We ran r2SCAN+rVV10 on the etch step CF4(g) → CF3 (on 1 O) + F (on 2 In) (CF4 breaking its C-F bond) on bare (111) surface of cubic bixbyite In₂O₃ (supercell cross-section 1.78 nm²) (remark: charges from the smooth valence density) and found that its QTAIM charge of the reacting In atom in the transition state is 1.96 e, its QTAIM charge of the reacting O atom in the transition state is -1.12 e, its QTAIM charge of the reacting C atom in the transition state is 2.34 e and its QTAIM charge of the reacting F atom in the transition state is -0.66 e. We ran r2SCAN+rVV10 on the reaction C2H5* → H* + C2H4(g) (β-hydride elimination; the group's β H atom goes to a surface P atom that is bonded to its site) at the two atoms of one dimer (In-C2H5 and bare P) on otherwise clean InP(001)-2×4 with mixed dimers (2.77 nm² cell) and found that its Bader charge of reacting In (TS) is 0.57 e, its Bader charge of reacting P (TS) is -0.59 e and its Bader charge of reacting H (TS) is -0.08 e.